DFT results

compound & space group & case & theory & remark & result \\
\hline
ordered Ba₀.₂Sr₀.₈O & C2/m & (010)-oriented surface, 7.3 Å film & rigid-ion Morse (force field) & - & surface energy σ 1.0 J m⁻² \\
Zr₃S₂Se₄ & - & 2D form & DFT (PBEsol) & - & calculated largest gap near E_F 0.432 eV; calculated HOMO-LUMO energy gap ΔE_HL 0.432 eV \\
FePt₂Ni & P4mm & neutral Pt monovacancy (next to 4 Ni and 8 Pt), 32-atom cell & DFT (PBEsol) & - & average nearest-neighbor outward relaxation at the defect site -0.044 angstrom; largest displacement magnitude among host-lattice atoms 0.057 angstrom \\
ordered Ga₀.₅Al₀.₅As & Imm2 & (100)-oriented surface, 9.3 Å film & HSE06 hybrid DFT & - & calculated direct band gap 0.511 eV \\
MgCrO4 & C2/m & neutral O interstitial, 24-atom cell, from the pure elements & SCAN & doubtful: it includes the strain energy of another functional's geometry & formation energy E_f 1.5 eV \\
BaRuRhP2 & I-4m2 & (100) surface, 7.9 Å film & DFT (PBEsol) & - & work function 4.1 eV \\
ordered W₀.₂Mo₀.₈Se₂ & Cm & 2D form, 2 layers & HSE06+D3(BJ) & doubtful & E_vac − E_CBM 3.8 eV \\
TiCo5Al4 & P4/mmm & neutral Ti-on-Al antisite (next to 5 Al, 8 Co and 1 Ti), 40-atom cell & N12 & - & DOS within ~0.4 eV of E_F 0.673 states/eV per atom; spin polarization near the Fermi level 1.14 %; maximum local spin moment 0.179 Bohr magnetons \\